Crystal; Symmetry; Case; Functional; Result
PbGe7; #115; -; optB86b-vdW; density of states within about 0.2 eV of the Fermi level 0.129 states/eV per atom
Ca2Rh3Al; #166; -; optB88-vdW; density of states within about 0.2 eV of the Fermi level 0.491 states/eV per atom
Ba2CuS3; #71; -; LDA; density of states within about 0.2 eV of the Fermi level 0.106 states/eV per atom
HfTi2Ga; #123; -; LDA; density of states within about 0.2 eV of the Fermi level 0.846 states/eV per atom
α-VIr; #65; -; optB86b-vdW; "density of states within about 0.2 eV of the Fermi level 0.659 states/eV per atom; mean Fermi velocity 2.860 10⁵ m/s"
TiNb2Sn; #40; -; r²SCAN; density of states within about 0.2 eV of the Fermi level 1.394 states/eV per atom
HfGa2Al3; #115; -; PBEsol; density of states within about 0.2 eV of the Fermi level 0.386 states/eV per atom
MgMo2Si2; #127; -; r²SCAN; density of states within about 0.2 eV of the Fermi level 0.144 states/eV per atom
blue gold (AuIn2); -; -; HSE06; "density of states within about 0.2 eV of the Fermi level 0.306 states/eV per atom; mean Fermi velocity 13.66 10⁵ m/s"
Zr2Au4ZnAl; P-3m1; -; r2SCAN+rVV10; density of states within about 0.2 eV of the Fermi level 0.425 states/eV per atom
TaAgInSn; #47; -; HSE06; "density of states within about 0.2 eV of the Fermi level 0.562 states/eV per atom; mean Fermi velocity 5.112 10⁵ m/s"
La4PAsSb2; P2/m; -; N12; density of states within about 0.2 eV of the Fermi level 0.168 states/eV per atom
Sc2Ag2C; R-3m; -; r²SCAN; "density of states within about 0.2 eV of the Fermi level 0.402 states/eV per atom; Drude plasma energy (mean over directions) 3.111 eV; Drude plasma energy (in the basal plane) 3.503 eV; Drude plasma energy (along c) 2.120 eV; resistivity times mean free path, ρλ (mean over directions) 21.14 10⁻¹⁶ Ω m²; resistivity times mean free path, ρλ (in the basal plane) 16.96 10⁻¹⁶ Ω m²"
CsN2; #139; same cell size and shape as CsO2; r²SCAN; "density of states within about 0.2 eV of the Fermi level 0.580 states/eV per atom; mean Fermi velocity 4.198 10⁵ m/s; Drude plasma energy (mean over directions) 3.693 eV; Drude plasma energy (in the basal plane) 3.291 eV; Drude plasma energy (along c) 4.388 eV; resistivity times mean free path, ρλ (mean over directions) 17.41 10⁻¹⁶ Ω m²"
ruthenium dioxide; #136; -; AM05; density of states within about 0.2 eV of the Fermi level 0.588 states/eV per atom
MgPt2In; #123; -; r²SCAN; "density of states within about 0.2 eV of the Fermi level 0.233 states/eV per atom; mean Fermi velocity 10.75 10⁵ m/s; Drude plasma energy (mean over directions) 7.197 eV; Drude plasma energy (in the basal plane) 6.018 eV; Drude plasma energy (along c) 9.107 eV; resistivity times mean free path, ρλ (mean over directions) 12.03 10⁻¹⁶ Ω m²"
Ta5V; #123; under uniaxial strain of +3% in the [110] direction; LDA; "density of states within about 0.2 eV of the Fermi level 1.383 states/eV per atom; energy relative to the unstrained cell 8.096 meV/atom; uniaxial stress, positive in tension 4.771 GPa"
TiW2C2; #71; same cell size and shape as TiNb2C2; BEEF-vdW; density of states within about 0.2 eV of the Fermi level 0.485 states/eV per atom
Sn3Si6C; Imm2; +3% biaxial strain in the (001) plane; HSE06; "density of states within about 0.2 eV of the Fermi level 0.083 states/eV per atom; energy relative to the unstrained cell 16.83 meV/atom; mean in-plane stress, positive in tension 4.071 GPa"
PtRhCuAl3; #25; same cell size and shape as PtAgCuAl3; vdW-DF-cx; density of states within about 0.2 eV of the Fermi level 0.483 states/eV per atom
Cd2AuAg; #225; -; r²SCAN; "density of states within about 0.2 eV of the Fermi level 0.240 states/eV per atom; mean Fermi velocity 15.07 10⁵ m/s; Drude plasma energy (mean over directions) 8.777 eV; resistivity times mean free path, ρλ (mean over directions) 9.676 10⁻¹⁶ Ω m²"
Pb2CdSnTe4; #99; ε_biax = -2.4% in the (110) plane; r²SCAN; "density of states within about 0.2 eV of the Fermi level 0.072 states/eV per atom; energy relative to the unstrained cell 15.06 meV/atom; mean in-plane stress, positive in tension -3.305 GPa"
MoNi2; #227; -; LDA; density of states within about 0.2 eV of the Fermi level 1.299 states/eV per atom
Ir2Si; #189; -; r²SCAN; density of states within about 0.2 eV of the Fermi level 0.854 states/eV per atom
Zr2Ni2Sn; Cmmm; +1.5% biaxial strain in the (010) plane; r2SCAN+SOC; "density of states within about 0.2 eV of the Fermi level 0.614 states/eV per atom; energy relative to the unstrained cell 5.571 meV/atom; mean in-plane stress, positive in tension 3.318 GPa"
Al4N3P; P3m1; -; r2SCAN+SOC; density of states within about 0.2 eV of the Fermi level 0.036 states/eV per atom
Pd4Zn2GaSn; #123; -; r2SCAN+SOC; density of states within about 0.2 eV of the Fermi level 0.367 states/eV per atom
RuPt; #129; -; HSE12; "density of states within about 0.2 eV of the Fermi level 0.514 states/eV per atom; mean Fermi velocity 8.460 10⁵ m/s"
Hf4ZnN2S; #187; -; r²SCAN; density of states within about 0.2 eV of the Fermi level 0.286 states/eV per atom
nickel diantimonide; #58; -; WC; density of states within about 0.2 eV of the Fermi level 0.433 states/eV per atom
W2CuGa; #47; -; MS2; density of states within about 0.2 eV of the Fermi level 0.510 states/eV per atom
TaNb2Co2Mo; Cmmm; on the lattice of TaNb2W2Mo; PBEsol; "density of states within about 0.2 eV of the Fermi level 1.131 states/eV per atom; spin polarisation near the Fermi level -40.94 %; largest spin moment on one atom 1.225 μB"